DFT results

W2N in I41/amd, free-standing 0.55 nm diameter [110] nanowire, 12 atoms per repeat, as W8N4, 300 K, current along the wire | PBEsol on rescaled r²SCAN geometries (remark: not checked against measurements; partly reconstructed from the ideal cut; functionals differ widely on its moments; its moments gain little, and may vanish with more k-points; very sensitive to the Fermi level) | ballistic conductance for a Fermi level shift of -0.2 eV 0.797 G₀ | ballistic conductance for a Fermi level shift of -0.1 eV 0.879 G₀ | ballistic conductance for a Fermi level shift of +0.1 eV 1.24 G₀ | ballistic conductance for a Fermi level shift of +0.2 eV 0.713 G₀
Nb3Al in Pm-3n, free-standing 0.58 nm diameter [110] nanowire, 11 atoms per repeat, as Al3Nb8, 300 K, current along the wire | PBEsol + non-self-consistent spin-orbit coupling on rescaled r²SCAN geometries (remark: not checked against measurements; partly reconstructed from the ideal cut; functionals differ widely on its moments; very sensitive to the Fermi level; run without spin, though it may be magnetic) | ballistic conductance for a Fermi level shift of -0.2 eV 0.926 G₀ | ballistic conductance for a Fermi level shift of -0.1 eV 0.565 G₀ | ballistic conductance for a Fermi level shift of +0.1 eV 1.13 G₀ | ballistic conductance for a Fermi level shift of +0.2 eV 1.05 G₀
Ni₂Al₃ in P-3m1, trigonal, freestanding 1.06-nm-diameter nanowire oriented along the [0001] direction, wire stoichiometry Al₁₉Ni₁₃, 32 atoms in the 1D unit cell, temperature 300 K, axial current flow | r2SCAN (remark: not checked against measurements) | G_ball 8.60 G₀ | area-normalized ballistic conductance 0.751 ×10¹⁵ S/m² | ballistic conductance per area normalized to the bulk value 1.76 | electrical conductivity normalized to the bulk value for the same constant relaxation time 1.16